Calculated properties

Q: What does ωB97M-V/SMD//B3LYP-D4 give for TS1 for Sn–O bond cleavage in Sn(OH)₃-OSn(OH)₃ (SnO₂ cluster model) by aqueous H₂PO₄⁻ (3 further explicit waters, etchant at 1 mol/L, a path on which the metal first binds the new group; at this point: Sn-O forms)?
A: The Wiberg bond index (WBI) for the Sn-O bond to the departing group is 0.49, the IAO charge on the central Sn atom is 1.98 e, the IAO partial charge of the leaving oxygen atom is -0.84 e and the forming-bond Sn–O Wiberg index is 0.08.

Q: What does HSE06 hybrid DFT give for the vacancy–vacancy complex (V_O–V_Al) in theta-aluminum(III) oxide (No. 12) (charge +2, spin 3/2, on the Al site with 4 O at a mean 1.77 Å and the O site with 3 Al at a mean 1.83 Å, about Cs symmetry, nucleus: O with 3 Al at 1.80 to 1.94 Å, 2.98 Å from the atom with the most spin, mean of 2 alike) (remark: the ground state is unsure)?
A: The integrated p spin density inside the atomic PAW sphere is 0.428 electrons.

Q: What does transition-state theory on r2SCAN+rVV10 give for the reaction O-H* + HfCp(NMe2)3 → O-Hf(C5H5)(NMe2)2* + HNMe2 (HfCp(NMe2)3 = (cyclopentadienyl)tris(dimethylamido)hafnium) on methylated amorphous SiO2 (a model of SiOCH), with 2.8 Si-CH3 and 1.4 OH per nm² (1.45 nm² cell, gas at 10 Pa) (remark: this method missed its lab check on sticking probabilities; one patch of a glass that a learned potential made; the slab may have a lower form)?
A: The log10 of net reaction events per site per second at 150 °C, disregarding competing reactions is 4.1, the log10 of net reaction events per site per second at 250 °C, disregarding competing reactions is 4.0, the log10 of net reaction events per site per second at 350 °C, disregarding competing reactions is 3.6 and the log10 of net reaction events per site per second at 450 °C, disregarding competing reactions is 2.8.

Q: What does RPBE ΔSCF on r2SCAN+rVV10 geometries give for an N atom (in C2H6N; bonded to 2 C, and to Ti of the surface) of the adsorbed product of the step SiMe2(NMe2)2 → SiMe2(NMe2)* + NMe2* on bare TiN(100) (coverage 0.86 per nm²) (remark: not checked against measurements; the product may have lower forms)?
A: The N 1s core-level shift relative to N bonded to 2 C and Si in gas-phase SiMe2(NMe2)2 after adding the work function of the adsorbate-free surface is -3.16 eV.

Task: estimate the harmonic transition-state theory on rev-vdW-DF2 result for the reaction Mo((CH3)3CNH)(NH2)* → Mo((CH3)3CN)(NH2)* + H* on Mo/N-terminated β-Mo2N(001) (remark: this method missed its lab check on barriers; the program warned about an electronic state; the barrier may be too low, as DFT didn't follow the whole path).
Answer: log₁₀ of the forward rate constant k_f (s⁻¹) at 200 °C 5.7, log₁₀ of the forward rate constant k_f (s⁻¹) at 300 °C 7.0, log₁₀ of the forward rate constant k_f (s⁻¹) at 400 °C 8.0 and log10 of the backward rate constant in site⁻¹ s⁻¹ at 300 °C and unit coverages 0.3

Task: estimate the LC-ωPBE-D3(BJ)/SMD//B3LYP-D4 result for the aqueous oxidation of the Si-Si bond of SiH-Si under the dimer of a nine-atom cage cut from Si(100) and capped with H (a cluster model of silicon) by H2O2 (3 more waters included explicitly, 1 mol dm⁻³ etchant, oxidation proceeds stepwise) (remark: this method missed its lab check; the change with temperature is unreliable).
Answer: log10 of the per-bond transition state theory rate in s⁻¹ at 80 °C in 1 M etchant -11.8

Q: What does r2SCAN+rVV10 give for one N2 molecule in amorphous SiBCN (hydrogen content 8 at.%, cell composition Si₂₈B₂₄N₅₄C₈H₁₀) (guest in the most stable position of one cell, its centre 3.06 Å from the nearest atom of the empty glass, nearest guest–host pair N–H at 2.64 Å) (remark: not checked against measurements; the glass is a bond-switching model; for the intact gas, which may also react with the glass)?
A: The solution energy (relative to the free gas, negative if bound) is -0.38 eV and the zero-point energy (ZPE) contribution to the energy of solution is 0.02 eV.

Task: estimate the PBEsol + Boltzmann transport with a constant mean free path result for D024 HfPd₃ (structure optimized with r2SCAN) (remark: the same calculation in r2SCAN missed its lab check).
Answer: n_H(295 K) from the magnitude of the mean Hall coefficient 1.51 ×10²² cm⁻³ and Hall mobility μ_H at 295 K per nanometer of mean free path 1.06 cm²/(V s)